Calculated properties

Task: estimate the PET-OMAD-S+D3(BJ) (machine-learned potential) result for a two-dimensional (2D) nanosheet of zirconium nitride bromide (ZrNBr) (biaxially strained in plane by -2%).
Answer: energy relative to the unstrained cell 11.70 meV/atom and mean in-plane stress, positive in tension -5.332 N/m

Q: What does PET-MAD-S 1.6 (machine-learned potential) give for YSc4N5 (I4/m) (+2% biaxial strain in the (110) plane)?
A: The energy relative to the unstrained cell is 11.57 meV/atom and the mean in-plane stress, positive in tension is 7.490 GPa.

Task: estimate the GFN1-xTB (tight binding) result for gallium arsenide (GaAs) ((001) biaxial strain, ε∥ = -2.4%, ε⊥ = 0).
Answer: energy relative to the unstrained cell 11.11 meV/atom and mean in-plane stress, positive in tension -3.324 GPa

Q: What does CHGNet 0.3.0+D3(BJ) (machine-learned potential) give for demicheleite-(Cl) (bismuth sulfochloride) (uniaxial ε_[010] = -4.5%, ε⊥ = 0) (remark: doubtful: it relaxed to a cell whose proportions differ from the given one's by over 8%)?
A: The energy relative to the unstrained cell is 8.925 meV/atom and the uniaxial stress, positive in tension is -2.868 GPa.